We ran SOGGA on NbO [R-3m] (in the unit cell of VO) and found that its near-Fermi-level density of states (DOS, window half-width ≈ 0.2 eV) is 0.352 states/eV per atom and its ⟨v$_{F}$⟩ is 9.280 10⁵ m/s.

We ran BEEF-vdW on GaGeTe [C2/m] and found that its volume is 30.2 Å^3/atom.

We ran hybrid DFT (HSE06) on TaRhRuCu [F-43m] and found that its calculated band-gap energy is 0.00 eV.

We ran WC on V2GeN [P63/mmc] (on the lattice of Ti2GeN) and found that its near-Fermi-level density of states (DOS, window half-width ≈ 0.2 eV) is 1.011 states/eV per atom.

When MgZn$_{7}$S$_{2}$O$_{6}$ [P3m1] is calculated with DFT (PBEsol), the CBM effective mass is 0.18 m₀.

We ran DFT (PBEsol) on CaPN [P2$_{1}$/m] and found that its lowest optical-branch frequency at the BZ center (negative for an imaginary mode) is 115.6 cm⁻¹.

When GaSbTe$_{3}$ [P2$_{1}$/m] is calculated with MACE-MPA-0 (machine-learned potential), the volume is 32.8 Å^3/atom.

When In$_{5}$Al$_{3}$P$_{8}$ [Cm] is calculated with vdW-DF-cx (remark: doubtful), the CBM effective mass is 0.12 m₀.

We ran DFT-LDA on BaMgAsH [P3m1] (remark: doubtful) and found that its CBM effective mass is 0.28 m₀.

When Cs$_{2}$HgBr [Cmcm] is calculated with DFT (r2SCAN), the volume is 51.1 Å^3/atom.

We ran DFT (PBEsol) on InAl$_{2}$BSb$_{4}$ [P3m1] and found that its elastic stiffness coefficient c$_{33}$ is 129.4 GPa, its elastic stiffness coefficient c$_{44}$ is 22.71 GPa, its ν$_{VRH}$ is 0.291, its calculated Vickers hardness (empirical relation) is 4.044 GPa, its polycrystalline longitudinal sound velocity is 4.253 km s⁻¹ and its transverse acoustic velocity v$_{T}$ in polycrystalline form is 2.308 km s⁻¹.

We ran DFT (r2SCAN) on CsAcTeSe [R3m] (-1% axial strain in the [11-20] direction) and found that its lowest optical-branch frequency at the BZ center (negative for an imaginary mode) is 46.01 cm⁻¹, its mean electronic dielectric constant ε$_{∞}$ is 4.788 and its orientationally averaged refractive index in the long-wavelength limit is 2.188.